First-principles data

## non-crystalline In-Zn oxide of metal composition In:Zn = 2:1, O atom (of a hydroxyl; neighbours In at 2.18 Å (which has 5 O), In at 2.30 Å (6 O), In at 2.63 Å (6 O); H at 0.978 Å; 0.98 Å from the defect) at interstitial H (charge +1; as a hydroxyl; nearest metals Zn at 2.7 Å, In at 2.7 Å, In at 2.9 Å, Zn at 3.0 Å and In at 3.2 Å), 1 eV line broadening, absolute energy scale set by the measured peak of ZnO
r²SCAN with a full core hole results
remark: such values missed their lab check; a learned potential made the glass
O K-edge onset energy (σ = 0.25 Mb): 533.18 eV
centroid energy of the O K-edge absorption spectrum between 528 and 548 eV: 538.80 eV
E_peak (O K-edge XAS, peak 1 of 2): 536.2 eV
E_peak (O K-edge XAS, 2nd of 2 peaks): 538.8 eV

## amorphous InGaZnO_x (In/Ga/Zn molar ratio 5/1/6), Ga atom (bonded to 4 O; 3.65 Å from the defect) at interstitial H (charge -1; as H on metal; nearest metals Zn at 1.6 Å, Zn at 1.7 Å, In at 3.1 Å, In at 3.4 Å and Zn at 3.4 Å)
LAK on r²SCAN geometries results
remark: such values missed their lab check; a learned potential made the glass; usually not the lowest form at this charge; includes a lasting rearrangement of the glass
⁷¹Ga quadrupolar coupling constant C_Q: -9.3 MHz

## zinc-blende InP (F-43m), Be on In's site next to a vacancy of P, in its lowest form at each charge
DD-r²SCAN results
ΔV_rel (q = +2, EF = EV): 3.7 Å3
charge-state +2 relaxation volume, Fermi level pinned to the conduction band edge: 31.8 Å3
linear strain dependence of the formation energy under in-plane biaxial tension on (001), defect charge +2, Fermi level pinned at the valence band edge: -15 meV/%
rate of change of the formation energy with uniaxial-stress tensile strain along [110], q = +2, Fermi energy at the valence band edge, lowest value over orientations: -21 meV/%
max. dE_f/dε over orientations (uniaxial stress ∥ [110], tensile ε > 0, q = +2, EF = E_VBM): 6 meV/%

## single carbon atom on the (100) face of iridium
RPBE results
remark: not checked against measurements
adatom binding energy relative to the free atom (negative = bound): -7.454 eV

## amorphous In-Ga-Zn oxide (In:Ga:Zn = 3:2:1), O atom (bonded to 2 In, 1 Ga and 1 Zn; 2.95 Å from the defect) at an O vacancy holding one H (charge -1; as H on metal; the missing O was bonded to 2 In and 1 Ga; nearest metals Ga at 1.9 Å, In at 2.3 Å, In at 2.3 Å, In at 3.3 Å and In at 3.5 Å)
LAK on r²SCAN geometries results
remark: such values missed their lab check; a learned potential made the glass; it may ionize in a larger cell; metals trap two of the electrons, and in HSE06 such forms are almost never as stable as charge +1
¹⁷O quadrupolar coupling constant C_Q: 2.86 MHz

## Ga₂O₃ in the amorphous phase, O atom (bonded to 3 Ga; 2.64 Å from the defect) at an O vacancy holding one H (charge -1; as H on metal; the missing O was bonded to 3 Ga; nearest metals Ga at 1.5 Å, Ga at 1.7 Å, Ga at 2.0 Å, Ga at 3.1 Å and Ga at 3.3 Å)
DFT-r2SCAN results
remark: such values missed their lab check; a learned potential made the glass; metals trap two of the electrons
¹⁷O quadrupolar coupling constant C_Q: 4.67 MHz
η (EFG): 0.54

## amorphous Si2N2O with 1.7 NH2, 3.4 OH and 3.4 NH per nm², etch step (*NH)2(*O)SiF + HCl(g) → (*NH)2SiClF + *OH (HCl breaking the Si-O back bond), at the Si that starts bonded to F at 1.59, O at 1.64, N at 1.69 and N at 1.71 Å, whose 1.64 Å bond breaks, 1.18 nm² cell
r²SCAN+rVV10 results
remark: not checked against measurements; one patch of a glass that a learned potential made; one site of one small amorphous model; the surface is metastable, as it has a lower form
reaction energy ΔE at the best site identified (product minus isolated reactants): -0.35 eV

## trimethylsilylated α-cristobalite SiO₂(101) (2.4 OSiMe3/nm², 2.4 OH/nm²), O atom (in a molecule with no bond to the surface; bonded to S; one of 2 alike) of intact adsorbed MeSO3H, surface coverage 0.61 nm⁻²
HSE06 ΔSCF on r²SCAN+rVV10 geometries results
remark: not checked against measurements; one of several forms of this termination
shift in oxygen 1s binding energy from that of oxygen bonded to sulfur in methanesulfonic acid vapor: -1.21 eV

## Al1 Ga1 Sb2 (P4̄m2), aluminum-site molybdenum (Mo_Al), ordered phase of the alloy
r²SCAN+rVV10 with HSE06 band edges results
no-phonon line energy for hole trapping by the defect in charge state 0: 0.67 eV
relaxation energy for hole capture in charge state 0: 0.18 eV
mean phonon energy Eph for capture of a hole by the 0 charge state: 16 meV
Huang–Rhys factor S (lower bound, hole capture, q = 0): 10.7
classical activation energy for non-radiative capture of a hole by the defect with charge 0: 0.35 eV
emission bandwidth at room temperature for hole capture by a center of charge 0: 0.23 eV

## scission by aqueous HF₂⁻ of the Hf–N bond in a Hf(OH)₃-NHHf(OH)₃ cluster modeling the oxidized surface of hafnium nitride, 3 additional explicit water molecules, 1 M etchant, pathway in which the metal first binds the incoming group
r²SCAN-D4/SMD//B3LYP-D4 results
remark: this method missed its lab check; no saddle was found, so a constrained structure stands in for it; includes the metal's uptake of water; the metal may hold too few waters; forms with a further bridge, which can be much lower, were left out
Gibbs energy ΔG of the Hf–N bond-breaking transition state TS3 at 25 °C referenced to infinitely separated reactants: -176.9 kJ/mol

## baddeleyite (ZrO₂), zirconium-site scandium next to oxygen-site fluorine (Sc_Zr–F_O), charge +1, spin 1/2, on the O site with 3 Zr at a mean 2.09 Å, about C1 symmetry, nucleus: O with 3 Zr at 2.06 to 2.15 Å, 2.72 Å from the atom with the most spin
DFT-HSE06 results
¹⁷O Fermi contact term: -4.71 MHz
A_dip(¹⁷O) (A∥ = A_iso + 2A_dip): -6.64 MHz
oxygen-17 quadrupole coupling constant (QCC): 0.72 MHz
quadrupole asymmetry parameter: 0.84
∫(ρ↑ − ρ↓) dV over the atom's Voronoi cell: 0.037 electrons
atomic s spin population ρs (PAW sphere): 0.001 electrons

## CoSi2 (Fm-3m), cleavage through a sheet of P on Si sites in the (111) plane, fluorite-type structure, 2.05 P per nm² or 1 per 4 primitive cells of the plane, neutral cell, cut between atomic planes 1.53 Å apart, with Si outermost on both sides, with P on the relaxed surface after cleaving
DFT-r2SCAN results
q_Bader(P): -0.37 e
shortest P-Co interatomic distance: 2.224 Å
vertical position of P with respect to the outermost host atom (positive outward): 0.02 Å

## organosilicate glass (SiCOH) with one methyl group to three Si (modelled as Si30C10O55H30), reaction Si-CH3 + H2S → Si-SH + CH4 of one molecule with one Si-CH3 bond, at one 1.83 Å bond picked as typical, with the attacked Si bonded to 3 O and 1 C, and the leaving C to 3 H and 1 Si at angles of 110°, 111° and 112° to the bond
PBE0-D3(BJ) on r²SCAN+rVV10 geometries results
remark: the same calculation in r2SCAN+rVV10 missed its lab check on reaction energies; the glass is a bond-switching model
reaction energy E_rxn (w.r.t. the isolated molecule and bare glass, by-product outgassed, negative if downhill): -0.61 eV

## Al3 Ti1 (I4/mmm), vacancy-mediated migration of molybdenum, from Mo_Al plus V_Al, ground-state pair has Mo moved to the Ti sublattice, rich-limit chemical potentials from the elements or vanishing vacancy formation energy, competing compounds neglected
PBEsol on r²SCAN geometries results
remark: the same calculation in r2SCAN missed its lab check; a lower, disordered structure isn't counted; an upper bound; diffusion in real samples may be far faster
Ea for diffusion, equilibrium cv, Ti-rich: 2.86 eV
Ea for diffusion, equilibrium cv, Al-rich: 3.40 eV

## 4H-SiC (P6₃mc), oxygen interstitial next to silicon-site magnesium (Oᵢ–Mg_Si), lowest-energy configuration for each charge state
DFT-r2SCAN results
remark: not checked against measurements
lowest principal value of the force dipole tensor at defect charge q = 0 (positive when it dilates the crystal): 13.6 eV
middle principal value of the elastic dipole tensor Pij at q = 0 (positive = expands the crystal): 18.3 eV
elastic dipole tensor, max. principal value (q = 0, > 0 for expansion): 35.9 eV

## Ga1 N1, gallium-site lithium next to gallium-site boron (Li_Ga–B_Ga), net magnetization 1 μB (q = +1), 0 μB (q = 0), metastable geometry for q = 0
r²SCAN + one-dimensional multiphonon theory with HSE06 coupling results
remark: the same atoms are lower as another defect; the spin is unsure; the carrier changes its orbital on the way; other routes probably dominate; such values missed their lab check badly, and real capture can be far faster
electron capture cross section by direct multiphonon emission at room temperature for the defect in charge state +1: 1.7e-16 cm²

## Rh(EtCp)(chd) adsorbed on Rh(111) precovered with 7.6 O per nm², 1.57 nm² cell, chd: 1,3-cyclohexadiene
r²SCAN+rVV10//rev-vdW-DF2 results
remark: the same calculation in rev-vdW-DF2 missed its lab check on clean surfaces; the energy of spin polarization is rev-vdW-DF2's; the layer rearranges into a lower form than its reference; includes a transfer of charge that depends on the cell, and is probably overstated; the layer has a lower arrangement that the search missed; the search may have missed a lower arrangement of the layer; the slab's lower magnetic state isn't used
adsorption energy, with more negative values meaning stronger binding: -1.42 eV

## clean AlN(101̄0) slab, C atom (in C2H6N; bonded to 3 H and N; C-N 1.45 Å; one of 2 alike) of reacted Sn(NMe2)4 (split into C4H12N2Sn (on Al and N), C2H6N (on Al and N) and C2H6N (on Al)), surface coverage 0.59 nm⁻²
r²SCAN on r²SCAN+rVV10 geometries results
remark: other products may be lower
ground-state Bader charge of C: 0.36 e
C Bader charge (core-hole state, incl. hole charge): -0.76 e
ΔN_Bader of the adsorbate (core-hole state minus ground state, overestimates charge transfer): 0.15
initial-state ΔBE(C 1s) range across like atoms (max − min): 0.55 eV

## amorphous InGaZnO_x (In/Ga/Zn molar ratio 10/1/1), O atom (neighbours Zn at 2.02 Å (which has 4 O), In at 2.05 Å (5 O), In at 2.12 Å (6 O)), no defects, quench #6
r²SCAN ΔSCF results
remark: not checked against measurements; a learned potential made the glass
oxygen 1s core-level binding energy minus its mean value in the film without defects: -0.05 eV

## RuCl₄ on Ru(0001) with 13.8 preadsorbed Al atoms per nm², lateral cell area: 1.02 nm²
r²SCAN+rVV10//rev-vdW-DF2 results
remark: the same calculation in rev-vdW-DF2 missed its lab check on clean surfaces; may be bound too weakly, as this method favours another spin
adsorption energy, with more negative values meaning stronger binding: -6.24 eV

## 1L MoS₂ covered by amorphous Al₂O₃, Mo atom (bonded to 5 S at 2.37 to 2.39 Å; 2.4 Å from the defect's centre; 2.9 Å into the monolayer MoS2 from the other interface) at an S vacancy (charge -2; spin moment 2 μB; 1.6 Å into the monolayer MoS2 from the interface) in a stack
PBEsol ΔSCF on HSE06+D3(BJ) geometries results
remark: atoms' shifts narrowly missed their lab check; one small model of the interface
initial-state part of the Mo 3d shift (relative to the mean line inside the monolayer MoS2 without the defect): -1.45 eV
final-state (screening) part of the Mo 3d shift (relative to the mean line inside the monolayer MoS2 without the defect): -0.07 eV

## non-crystalline Ga-Zn oxide of metal composition Ga:Zn = 5:1, O atom (bonded to 2 Ga and 1 Zn; 3.41 Å from the defect) at an O vacancy (charge 0; the missing O was bonded to 2 Ga and 1 Zn; nearest metals Ga at 1.6 Å, Ga at 1.6 Å, Zn at 2.3 Å, Ga at 2.9 Å and Ga at 3.2 Å)
LAK on r²SCAN geometries results
remark: such values missed their lab check; a learned potential made the glass
¹⁷O quadrupolar coupling constant C_Q: 5.56 MHz

## Co (P6₃/mmc), [12̄10]-oriented step edge, as found on vicinal surfaces inclined toward (101̄0), on the (101̄1) face, (202̄1) vicinal slab, no reconstruction, step height 1 layer, terrace width 8.0 Å, short first interlayer spacing on the terrace, lowest-energy step-edge termination (PBEsol), minimum coordination number 8 at Co
r²SCAN+rVV10 on rescaled PBEsol geometries results
remark: this method missed its lab check; depends on the convention for the terraces' area, here their perpendicular projection
E_step per period along the step: 99 meV
step line energy: 40.0 meV/Å

## Hf1 O4 Zr1 (Pc), oxygen vacancy next to hafnium-site tantalum (V_O–Ta_Hf), polar orthorhombic phase, Hf and Zr in alternate (001) planes, charge -3, on the O site with 2 Zr at 2.04 to 2.16 Å and 1 Hf at 2.13 Å, atom: Zr with 6 O at 2.20 to 2.48 Å and 1 Ta at 2.79 Å, 1.8 Å from the defect
HSE06 ΔSCF on r²SCAN geometries results
remark: such values missed their lab check, which had only other elements; less sure, as charge may have moved towards the hole
change in zirconium 3d binding energy from its perfect-crystal value: -3.03 eV

## reaction of gaseous MoI₄ with 8 SiH₃Cl(g) to give solid MoSi₂, 4 SiCl₂(g), 2 SiI₂(g) and 12 H₂(g)
RPBE//rev-vdW-DF2 results
remark: this method missed its lab check, putting depositions too far uphill
ΔE_rxn (electronic): 4.80 eV
ΔG_rxn (200 °C, each gas at 1 bar): -0.97 eV
ΔG_rxn (300 °C, each gas at 1 bar): -2.03 eV
ΔG_rxn (400 °C, each gas at 1 bar): -3.11 eV

## reaction MoCp(CO)2(NO)* → MoCp(CO)2* + NO* on Mo(111)
harmonic transition-state theory on rev-vdW-DF2 results
remark: this method missed its lab check on barriers; an adsorbate's ring lies on the surface, and has nearly left its metal; it probably has a faster way to split
log10 kf(200 °C) in s⁻¹: 12.1
log10 kf(300 °C) in s⁻¹: 12.2
log10 kf(400 °C) in s⁻¹: 12.3

## amorphous In-Ga-Zn oxide (In:Ga:Zn = 1:2:1), Ga atom (bonded to 5 O; to 4 O without the defect; 3.24 Å from the defect) at interstitial H (charge -1; as H on metal; nearest metals Ga at 1.6 Å, Ga at 1.8 Å, Ga at 2.8 Å, In at 3.0 Å and Ga at 3.2 Å)
LAK on r²SCAN geometries results
remark: such values missed their lab check; a learned potential made the glass; usually not the lowest form at this charge; the sign means little, as η is near 1
⁷¹Ga quadrupolar coupling constant C_Q: 20.2 MHz

## gas-phase reaction Mn(CF3)(CO)5 → Mn(CO)5 + CF3
a collision-limit estimate on PBE0-D3(BJ) results
remark: not checked against measurements
log10 of the upper-bound first-order rate constant (s⁻¹) in the high-pressure limit at 200 °C: -3.7
log10 of the upper-bound first-order rate constant (s⁻¹) in the high-pressure limit at 300 °C: 0.3
log10 of the upper-bound first-order rate constant (s⁻¹) in the high-pressure limit at 400 °C: 3.1

## amorphous In-Ga-Zn oxide (In:Ga:Zn = 2:3:1), Zn atom (bonded to 4 O; 2.00 Å from the defect) at an O vacancy (charge +2; the missing O was bonded to 2 In and 2 Zn; nearest metals In at 1.8 Å, Zn at 2.0 Å, Zn at 2.3 Å, In at 3.0 Å and Ga at 3.3 Å)
DFT-r2SCAN results
remark: not checked against measurements; a learned potential made the glass; without the cell's charged background, about 0.2 eV higher per unit of positive charge; with the core hole its sign may differ
Zn 1s binding energy shift in the initial-state approximation, relative to the Zn mean in the pristine film: 0.21 eV
initial-state Zn 1s core-level binding energy shift relative to the same atom in the defect-free structure: -0.05 eV

## OH-terminated amorphous InGaZnO₄ (6.9 OH nm⁻²), band of the Al-O stretch of OH bonded to Al and In (2 modes per cell) at the reacting site before the step O-H* + O-AlMe2* → (O)2AlMe* + CH4 (earlier: AlMe3 monomer binds at O-H and loses Me as CH4), A_cell = 1.2 nm²
DFT-PBEsol results
remark: one small patch, and a learned potential made the glass
average bond length for the stretching mode: 1.865 Å

## shorted Hf₀.₅Zr₀.₅O₂-based FeCAP (Pca21 phase, (111) orientation) with Rh(111) electrodes, 6 cation planes thick, ordered alloy, fcc Rh strained to fit the film, abrupt single-domain model, polarization counted from cubic fluorite, with 1/2 F added for each outermost cation at its top interface, polarized away from the top interface, at the interface that the polarization points toward
r²SCAN+rVV10 results
remark: not checked against measurements
distance between the film's outermost cation plane and the first electrode plane: 2.74 Å
buckling of the first electrode layer: 0.19 Å
Bader charge per unit area of the electrode half nearer the interface: -1.13 e/nm²
Bader atomic charge averaged over the film's outermost O atoms: -1.25 e
greatest out-of-plane protrusion of the film's O atoms past its interfacial cation layer: 0.78 Å

## monoclinic HfO₂, nickel interstitial (Niᵢ), spin magnetic moments of 0 and 1 μB in charge states +2 and +1, respectively
DFT-HSE06 results
remark: a lower electronic state was found; such barriers missed their lab check, and real ones can be far lower
classical electron-capture energy barrier from the crossing of the configuration-coordinate curves, initial charge +2: 0.55 eV
non-radiative electron-capture barrier by Marcus theory, starting from charge state +2: 0.51 eV